DFT results

Pt6AgAu3Cu4 [P1] was studied in PET-OMAD-S (machine-learned potential), where its E_f equals 0.0 eV per atom. Within LDA, In4B4P2Sb3As3 [Fmm2] (remark: doubtful: it includes the strain energy of another functional's geometry) is found to have an E_f of 0.2 eV per atom. Within r2SCAN, Mg2LaInSi [I4mm] is found to have an E_f of -0.5 eV per atom. Sn3Ti3Zr2Hf [Amm2] was studied in BLYP (remark: doubtful: it includes the strain energy of another functional's geometry), where its E_f equals -0.2 eV per atom. Within MACE-MPA-0 (machine-learned potential), Mn4ZnN3 [P63/mmc] is found to have an E_f of -0.3 eV per atom. Within MACE-MPA-0 (machine-learned potential), ZnHg2Cd2Se5 [Cm] is found to have an E_f of -0.5 eV per atom. Within mBEEF, Y3Cu3AlIn2 [Amm2] (remark: doubtful: it includes the strain energy of another functional's geometry) is found to have an E_f of -0.5 eV per atom. Within r2SCAN, Sn3CuAu2 [Cmcm] is found to have an E_f of -0.1 eV per atom.